{"formula": "adsorbate-free β-Ga2O3(010)", "case": "Cl atom (in Cl2HSi; bonded to Si, and to Ga of the surface) of reacted SiHCl3 (split into Cl2HSi (on Ga and O) and Cl (on Ga)), coverage 0.73 per nm²", "xc": "PBEsol ΔSCF on r2SCAN+rVV10 geometries", "remark": "not checked against measurements; the surface is metastable, as it has a lower form; other products may be lower", "Cl 2p3/2 XPS chemical shift referenced to the Cl atom bonded to Si in the free SiHCl3 molecule [eV]": -0.05}
{"formula": "hydroxylated (-111) surface of monoclinic ZrO2 with 4.5 bridging OH groups per nm²", "case": "Cl atom (in Cl3Ti; bonded to Ti, and to Zr of the surface; Cl-Ti 2.38 Å, Cl-surface Zr 2.76 Å) of the adsorbed product of the step O-H* + TiCl4 → O-TiCl3* + HCl, coverage 0.75 per nm²", "xc": "PBEsol ΔSCF on r2SCAN+rVV10 geometries", "remark": "not checked against measurements; the product may have lower forms", "Cl 2p3/2 XPS chemical shift referenced to the Cl atom bonded to Ti in the free TiCl4 molecule [eV]": -2.65}